DFT results

[DD-PBE0 on HSE06 geometries] wurtzite gallium nitride [P63mc], complex formed by a substitutional Fe impurity at the Ga site and Be at an interstitial site (Fe_Ga–Be_i), charge +1, spin 2, about Cs symmetry, nucleus: Ga with 4 N at 1.94 to 1.95 Å, 2.9 Å from the atom with the most spin (remark: the isotropic part lacks core polarization): isotropic hf interaction constant a of ⁶⁹Ga = 7.80 MHz, axial hyperfine coupling constant b of ⁶⁹Ga (with A∥ = a + 2b) = 0.89 MHz
[DFT-HSE06] zinc-blende GaAs [F-43m], Si on As's site next to Si on As's site, charge -1, spin 1/2, about C2v symmetry, nucleus: Ga with 2 Si at 2.43 to 2.44 Å and 2 As at 2.46 Å, 2.43 Å from the atom with the most spin (remark: probably depends on the cell's size; the isotropic part lacks core polarization): isotropic hf interaction constant a of ⁶⁹Ga = -123 MHz, axial hyperfine coupling constant b of ⁶⁹Ga (with A∥ = a + 2b) = 37.0 MHz